Computed values

| formula | symmetry | system | method | remark | formation energy [eV] |
|---|---|---|---|---|---|
| Pb2CdSnTe4 | R3m | neutral Cd antisite on the Te site (next to 3 Cd and 3 Pb), 32-atom cell, from the pure elements | hybrid DFT (HSE06) | doubtful: it includes the strain energy of another functional's geometry | 2.2 |
| Rb2PdSe2 | Immm | neutral Se interstitial, 35-atom cell, from the pure elements | DFT (r2SCAN) | - | 0.7 |
| In3Ga3N4As2 | Cm | neutral Ga-on-In antisite (next to 1 N), 36-atom cell, from the pure elements | DFT-PBEsol | - | -1.0 |
| TaW3SSe7 | Pm | neutral interstitial Se, 24-atom cell, from the pure elements | rev-vdW-DF2 | doubtful: it includes the strain energy of another functional's geometry | 3.1 |
| SrPd2Bi2 | P-1 | neutral missing Pd atom (9-fold site), 30-atom cell, from the pure elements | hybrid DFT (HSE06) | doubtful: it includes the strain energy of another functional's geometry | 1.3 |
| RuPt4NiGe4 | Amm2 | neutral missing Ge atom (next to 1 Ni and 6 Pt), 30-atom cell, from the pure elements | hybrid DFT (HSE06) | doubtful: it includes the strain energy of another functional's geometry | 2.4 |
| Al2B4N5As | Cm | neutral missing Al atom (site 2 of 2), 24-atom cell, from the pure elements | OFR2 | doubtful: it includes the strain energy of another functional's geometry | 4.9 |
| In5AsSb4 | Cm | neutral In antisite on the Sb site (site 2 of 4), 30-atom cell, from the pure elements | SG4 | doubtful: it includes the strain energy of another functional's geometry | 1.4 |
| RuFeIr4 | Pmmm | neutral missing Ru atom, 36-atom cell, from the pure elements | optB88-vdW | doubtful: it includes the strain energy of another functional's geometry | 2.3 |
| Pb7Se3Te4 | Cm | neutral missing Se atom (site 2 of 3), 42-atom cell, from the pure elements | DFT-PBEsol | - | 2.3 |
| YScNb2Ge2 | P4mm | neutral H interstitial, 24-atom cell, from the pure elements | DFT (r2SCAN) | - | -0.8 |
| Sb3AsTe3 | C2/m | neutral missing Te atom (site 1 of 3), 42-atom cell, from the pure elements | HSE06+D3(BJ) | doubtful: it includes the strain energy of another functional's geometry | 2.2 |